r2SCAN gives hexagonal Co<sub>3</sub>Ir [P-6m2] a volume-normalized absorption cross section of a small nanosphere in water (400–700 nm) of 9.5 μm²/μm³ and a volume-normalized absorption cross section of a small nanosphere in water (700–1350 nm) of 3.2 μm²/μm³.

r2SCAN gives orthorhombic Pd<sub>2</sub>Zn<sub>9</sub>Zr<sub>3</sub> [Immm] a volume-normalized absorption cross section of a small nanosphere in water (400–700 nm) of 20 μm²/μm³ and a volume-normalized absorption cross section of a small nanosphere in water (700–1350 nm) of 4.5 μm²/μm³.

r2SCAN+rVV10 predicts that monoclinic As<sub>2</sub>PtTe<sub>3</sub>Y<sub>6</sub> [C2/m] has a volume-normalized absorption cross section of a small nanosphere in water (400–700 nm) of 9.8 μm²/μm³ and a volume-normalized absorption cross section of a small nanosphere in water (700–1350 nm) of 14 μm²/μm³.

r2SCAN predicts that monoclinic Mo<sub>4</sub>Nb<sub>5</sub>V<sub>2</sub> [C2/m] has a volume-normalized absorption cross section of a small nanosphere in water (400–700 nm) of 11 μm²/μm³ and a volume-normalized absorption cross section of a small nanosphere in water (700–1350 nm) of 3.8 μm²/μm³.

r2SCAN predicts that tetragonal B<sub>2</sub>NbRu<sub>5</sub>Y<sub>2</sub> [P4/mbm] has a volume-normalized absorption cross section of a small nanosphere in water (400–700 nm) of 8.9 μm²/μm³ and a volume-normalized absorption cross section of a small nanosphere in water (700–1350 nm) of 6.2 μm²/μm³.

r2SCAN predicts that Ni2B [I4/mcm] has a volume-normalized absorption cross section of a small nanosphere in water (400–700 nm) of 15 μm²/μm³ and a volume-normalized absorption cross section of a small nanosphere in water (700–1350 nm) of 5.9 μm²/μm³.

r2SCAN gives tetragonal In<sub>2</sub>LaPd<sub>9</sub> [P4/mmm] a volume-normalized absorption cross section of a small nanosphere in water (400–700 nm) of 16 μm²/μm³ and a volume-normalized absorption cross section of a small nanosphere in water (700–1350 nm) of 5.0 μm²/μm³.

r2SCAN predicts that orthorhombic Ga<sub>2</sub>Mg<sub>5</sub>Sn<sub>2</sub> [Cmce] has a volume-normalized absorption cross section of a small nanosphere in water (400–700 nm) of 9.9 μm²/μm³ and a volume-normalized absorption cross section of a small nanosphere in water (700–1350 nm) of 2.2 μm²/μm³.

r2SCAN gives YZrIn6 [P4/mmm] a volume-normalized absorption cross section of a small nanosphere in water (400–700 nm) of 13 μm²/μm³ and a volume-normalized absorption cross section of a small nanosphere in water (700–1350 nm) of 4.7 μm²/μm³.

r2SCAN predicts that Sc4Sb2TeSe [P2/m] has a volume-normalized absorption cross section of a small nanosphere in water (400–700 nm) of 14 μm²/μm³ and a volume-normalized absorption cross section of a small nanosphere in water (700–1350 nm) of 11 μm²/μm³.

r2SCAN predicts that rhombohedral Ga<sub>3</sub>In<sub>2</sub> [R-3m] has a volume-normalized absorption cross section of a small nanosphere in water (400–700 nm) of 4.7 μm²/μm³ and a volume-normalized absorption cross section of a small nanosphere in water (700–1350 nm) of 1.5 μm²/μm³.

r2SCAN gives MgTiPdIn [P4mm] a volume-normalized absorption cross section of a small nanosphere in water (400–700 nm) of 11 μm²/μm³ and a volume-normalized absorption cross section of a small nanosphere in water (700–1350 nm) of 5.2 μm²/μm³.